Simulation summary

With harmonic transition-state theory on r2SCAN+rVV10//rev-vdW-DF2, we obtain for AlHI* dissociation to AlH* + I* at the (110) surface of molybdenum (remark: the same calculation in rev-vdW-DF2 missed its lab check on barriers; an adsorbate has partly split) a base-10 logarithm of the forward reaction rate constant in s⁻¹ at 200 °C of 11.9, a base-10 logarithm of the forward reaction rate constant in s⁻¹ at 300 °C of 11.9 and a base-10 logarithm of the forward reaction rate constant in s⁻¹ at 400 °C of 12.0.